Calculated properties

crystal & symmetry & method & result \\
\hline
ordered Hg0.5Zn0.5Se & Pmn2_1 & r²SCAN+rVV10 & single-axis rms displacement u_rms (Hg, 0 K) 0.052 angstrom; single-axis rms displacement u_rms (Zn, 0 K) 0.051 angstrom; single-axis rms displacement u_rms (Se, 0 K) 0.047 angstrom \\
ordered Hg0.5Zn0.5Te & Pmc2_1 & r²SCAN+rVV10 and r²SCAN & average high-frequency dielectric constant ε∞ 9.82 \\